Computed values

crystal  space group  case  functional  result  expt.
PbPd₂Te₆  P3̄m1, no. 164  -  r²SCAN  formation energy per atom -0.26 eV atom⁻¹  -
calcium pernitride (CaN₂)  I4/mmm, no. 139  -  r²SCAN+rVV10  volumetric mass density 3.02 g/cm³; DOS(EF) 0.41 per eV per atom  -
1T-titanium disulphide  -  -  r²SCAN+D4  volumetric mass density 3.18 g/cm³; E_hull (compound itself excluded from the hull) -28 meV per atom  density 3.22 g/cm³ (293 K)
Cs₂NaPO₄  P2₁/m, no. 11  temperature: 300  Boltzmann equation in PET-MAD, on a structure that the potential relaxed and DFT didn't  relative coherence contribution to the lattice thermal conductivity at 300 K (BTE, machine-learned potential) 19 %; four-phonon scattering rate normalized to the total rate for heat-carrying phonons at 300 K (BTE with MLP force constants) 15 %; mean free path above which phonons carry half of the heat at 300 K (Boltzmann transport, machine-learned potential) 7.3 nm  -